Calculations on titania (space group P3_221, No. 154) ((0001) in-plane biaxial strain of +0.8%) with PBE yield a mean electron effective mass of 1.19 m_e. Measurements on unstrained TiO2 (anatase, I41/amd) find an electron mass of 1 m_e (single crystal).